Computed values

Task: estimate the TASK result for O vacancy with added N near the amorphous HfO2/amorphous In3GaZn2O8 interface (0.1 Å into the amorphous HfO2 from interface 1) (remark: one site in one model; shallow levels aren't counted; includes a wider rearrangement of the stack).
Answer: stable charge with the Fermi level at the VBM of amorphous In3GaZn2O8 4 e and stable charge with the Fermi level at the CBM of amorphous In3GaZn2O8 -1 e